First-principles data

Sr3BeN2O(110) slab (space group P4/mmm), 7.9 Å film; PBEsol; surface energy 0.6 J/m²
Rb2PoCl6(101) slab (space group I4/m), 17.9 Å film; PBEsol; surface energy 0.1 J/m²
Hf2PbC MAX phase(11-20) slab, 5.0 Å film; r2SCAN; surface energy 2.0 J/m²
hcp Sn (space group P63/mmc), (0001) surface, 10.7 Å film; PET-MAD-S 1.6 (machine-learned potential); surface energy 0.3 J/m²; vs lab value: Sn (I41/amd): mean surface energy 0.68 J/m² (polycrystal)